Simulation summary

| Compound | Theory | Remark | Result |
|---|---|---|---|
| 78.8SnO2·21.2Ga2O3 glass | r²SCAN+rVV10 | a learned potential made the glass | volumetric mass density 6.268 g/cm3; tensile modulus 132 GPa; average cation coordination number 5.45; average bond distance 2.018 Å; formation energy -1.82 eV/atom |
| Ge34Sb33Te33 glass | r²SCAN+rVV10 | a learned potential made the glass | volumetric mass density 5.736 g/cm3; tensile modulus 31.5 GPa; mean coordination number ⟨r⟩ 3.07; average bond distance 2.731 Å; formation energy 0.0912 eV/atom |
| amorphous Si31Al29B29La11 oxynitride with 48% N | r²SCAN+rVV10 | a learned potential made the glass | volumetric mass density 3.278 g/cm3; tensile modulus 122 GPa; average cation coordination number 4.07; average bond distance 1.849 Å; formation energy -2.09 eV/atom |
| 87SiO2·13P2O5 glass | r²SCAN+rVV10 | a learned potential made the glass | volumetric mass density 2.361 g/cm3; tensile modulus 63.3 GPa; average cation coordination number 4.03; average bond distance 1.603 Å; formation energy -2.78 eV/atom |
| Si0.72Ta0.28O1.834N0.204 glass | a learned potential | - | volumetric mass density 3.708 g/cm3; number density n 65.82 atoms/nm³; average cation coordination number 4.289 |
| In20Sb38Te27Se15 glass | r²SCAN+rVV10 | a learned potential made the glass | volumetric mass density 5.959 g/cm3; tensile modulus 29.6 GPa; mean coordination number ⟨r⟩ 3.20; average bond distance 2.853 Å; formation energy -0.153 eV/atom |
| As7Sb9Se84 glass | r²SCAN+rVV10 | a learned potential made the glass | volumetric mass density 4.449 g/cm3; tensile modulus 12.3 GPa; average bond distance 2.446 Å; formation energy 0.0159 eV/atom |
| Ge9Sb23Se68 glass | r²SCAN+rVV10 | a learned potential made the glass | volumetric mass density 4.805 g/cm3; tensile modulus 16.1 GPa; mean coordination number ⟨r⟩ 2.49; formation energy -0.149 eV/atom |